Calculations on ordered In0.8Ga0.2N (space group Immm, #71) with PET-MAD-S 1.6 (machine-learned potential) yield a lowest optical-branch frequency at the BZ center (negative for an imaginary mode) of -182.5 cm^-1.
With PET-MAD-S 1.6 (machine-learned potential), we obtain for ordered CuIn0.5Ga0.5O2 (space group P-6m2, #187) a lowest optical-branch frequency at the BZ center (negative for an imaginary mode) of 28.09 cm^-1, a Tr(κL)/3 at room temperature of 7.614 W m⁻¹ K⁻¹, an in-plane (⊥ c) lattice thermal conductivity at room temperature of 6.285 W m⁻¹ K⁻¹, a lattice thermal conductivity parallel to c (300 K) of 10.27 W m⁻¹ K⁻¹ and a mean κ_lat of the monoisotopic crystal at room temperature of 7.659 W m⁻¹ K⁻¹.
Calculations on ordered Al1.5Ga0.5S2Se (space group Cm, #8) (constrained to the Al3InS4Se2 lattice) with SevenNet-0 (machine-learned potential) yield a lowest optical-branch frequency at the BZ center (negative for an imaginary mode) of 56.00 cm^-1.
Calculations on ordered Sc0.6In0.2Ga0.2N (space group R3m, #160) with PBEsol yield a lowest optical-branch frequency at the BZ center (negative for an imaginary mode) of 85.80 cm^-1, an average high-frequency dielectric constant of 9.405, an in-plane (⊥ c) lattice thermal conductivity at room temperature of 8.551 W m⁻¹ K⁻¹ and an isotropically averaged refractive index n(λ → ∞) of 3.067.
With PBEsol, we obtain for BSi2As (space group I-42d, #122) (at p = 1.5 GPa) a lowest optical-branch frequency at the BZ center (negative for an imaginary mode) of 142.6 cm^-1.
Calculations on Pb3GeSe4 (space group P4/mmm, #123) (constrained to the Pb3SnSe4 lattice) with r2SCAN yield a lowest optical-branch frequency at the BZ center (negative for an imaginary mode) of -136.9 cm^-1.
With rVV10, we obtain for Ti2SnS2Se4 (space group P3m1, #156) (constrained to the Hf2SnS2Se4 lattice) (remark: doubtful: differences from other cells or methods may come from unequal k-meshes, smearings or other settings) a lowest optical-branch frequency at the BZ center (negative for an imaginary mode) of -37.60 cm^-1.
With PBEsol, we obtain for Sb3AlNAs3 (space group Cm) a lowest optical-branch frequency at the BZ center (negative for an imaginary mode) of 27.64 cm^-1.